Simulation summary

At the DFT-PBE level, Nb3V3As2 (R32, rhombohedral) (uniaxial strain ∥ [11-20]: +0.8%) (remark: doubtful) shows a density of states within about 0.2 eV of the Fermi level of 0.568 states/eV per atom.